Simulation summary

In2TiO5 (indium titanium oxide) [Pnma] by r2SCAN, on the structure from r2SCANh, of the electrons alone, at long wavelengths → refractive index n (r2SCAN) 2.223, optical birefringence from the r2SCAN functional 0.126
Mg2Sn3O8 (magnesium tin oxide) [P63mc], (10-13) facet by r²SCAN (remark: may be polar) → surface energy per unit area 1.25 J/m2